With HISS, we obtain for Os on Hf's site in monoclinic HfO2 in P21/c (net spin 0 μB at charge -2 and 1 μB at charge -3) (remark: a lower electronic state was found; one charge is never the lowest (negative U); one vibration describes it poorly; such values missed their lab check) a Huang-Rhys parameter for charge state -2, from the relaxed geometry of charge state -3 of 100, an effective phonon frequency ħΩ for charge state -2 in the -2/-3 configuration coordinate diagram of 21 meV and an effective phonon frequency ħΩ for charge state -3 in the -2/-3 configuration coordinate diagram of 20 meV.

With DD-r²SCAN, we obtain for substitutional Pb on the Si site (Pb_Si) in alpha-quartz SiO2 (spin state with total moment 1 μB for defect charge -1 and 0 μB for defect charge -2) (remark: one vibration describes it poorly; such values missed their lab check) a Huang-Rhys parameter for charge state -1, from the relaxed geometry of charge state -2 of 99, an effective phonon frequency ħΩ for charge state -1 in the -1/-2 configuration coordinate diagram of 19 meV, a Huang-Rhys parameter for charge state -2, from the relaxed geometry of charge state -1 of 47, an effective phonon frequency ħΩ for charge state -2 in the -1/-2 configuration coordinate diagram of 36 meV and an emission linewidth at 0 K for hole capture by the -2 charge state of 0.53 eV.

With r²SCAN, we obtain for the Si vacancy (V_Si) in beta-Si3N4 in P6_3/m (spin state with total moment 0 μB for defect charge -2 and 1 μB for defect charge -3) (remark: a lower electronic state was found; one vibration describes it poorly; such values missed their lab check) a Huang-Rhys parameter for charge state -2, from the relaxed geometry of charge state -3 of 16, an effective phonon frequency ħΩ for charge state -2 in the -2/-3 configuration coordinate diagram of 86 meV, a Huang-Rhys parameter for charge state -3, from the relaxed geometry of charge state -2 of 90 and an effective phonon frequency ħΩ for charge state -3 in the -2/-3 configuration coordinate diagram of 33 meV.